DFT results

Q: What does BEEF-vdW give for Cd4Pt4La3 (Immm, orthorhombic) (remark: doubtful: it includes the strain energy of another functional's geometry)?
A: The formation energy per atom is -0.77 eV atom⁻¹.

Task: estimate the r²SCAN+D3(BJ)-ATM result for In6Cu7 (R-3m, rhombohedral).
Answer: mean atomic volume 16.3 A^3/atom